Neutral Ga on the La site in La2Pt3InGa4 (space group P-4m2) (30-atom cell, chemical potentials of the pure elements) was studied in MACE-MPA-0 (machine-learned potential), where its E_form equals 3.46 eV. Within MACE-MPA-0 (machine-learned potential), a neutral N interstitial in La3Sc2Ge3 (space group P63/mcm) (32-atom cell, from the pure elements) is found to have an E_form of -2.98 eV. Within DFT (LDA), a neutral In-site vacancy (next to 12 Cu and 4 In) in Cu8In3Sn (space group Cm) (36-atom cell, chemical potentials of the pure elements) (remark: doubtful: it includes the strain energy of another functional's geometry) is found to have an E_form of 0.76 eV. Neutral Si on the Ge site in Ti3Ni3Ge2Si (space group P-62m) (27-atom cell, chemical potentials of the pure elements) was studied in DFT (PBEsol), where its E_form equals -0.42 eV. Within DFT (PBEsol), a neutral Cd-site vacancy (site 3 of 5) in Cd5Zn2S7 (space group Cm) (28-atom cell, chemical potentials of the pure elements) (remark: doubtful: it relaxed to a cell whose proportions differ from the given one's by over 8%) is found to have an E_form of 3.90 eV. Within HSE06+D3(BJ), a neutral S-on-Se antisite (next to 3 Hf) in HfTaS2Se2 (space group P3m1) (24-atom cell, from the pure elements) (remark: doubtful: it includes the strain energy of another functional's geometry) is found to have an E_form of -0.55 eV. A neutral Sc-on-Ta antisite in ScHf2TaC4 (space group P2/m) (32-atom cell, from the pure elements) was studied in r2SCAN+rVV10 (remark: doubtful: it includes the strain energy of another functional's geometry), where its E_form equals 1.28 eV. Within DFT (r2SCAN), neutral Ni on the Co site (11-fold site) in Fe2Co2PtNi (space group P3m1) (36-atom cell, chemical potentials of the pure elements) is found to have an E_form of -0.20 eV.